Y5N (R-3m), (11-20) surface, 6.9 Å film | v2-sregTM | density of states N(E) averaged over approximately E$_F$ ± 0.2 eV 1.514 states/eV per atom
Ni$_7$Zn$_3$(110) slab (C2/m), 10.3 Å film | HSE12s | density of states N(E) averaged over approximately E$_F$ ± 0.2 eV 0.229 states/eV per atom | spin polarisation near the Fermi level 15.63 % | highest spin magnetic moment among all atomic sites 1.020 μB
V$_5$Se$_2$S$_2$(001) slab (C2/m), 6.4 Å film | r2SCAN+D3(BJ) (remark: doubtful) | density of states N(E) averaged over approximately E$_F$ ± 0.2 eV 0.453 states/eV per atom | spin polarisation near the Fermi level 58.71 % | highest spin magnetic moment among all atomic sites 1.748 μB
SrMg$_2$AuGa(100) slab (I4mm), 4.4 Å film | TM | density of states N(E) averaged over approximately E$_F$ ± 0.2 eV 0.669 states/eV per atom